Computed values

Crystal  Symmetry  Case  Theory  Minimum optical phonon frequency ω$_{min}$ at the Γ point (imaginary modes negative) [1/cm]
Ga$_2$In$_2$N$_3$As  Pmm2  same cell size and shape as In$_2$Al$_2$N$_3$As  HSE06  56.22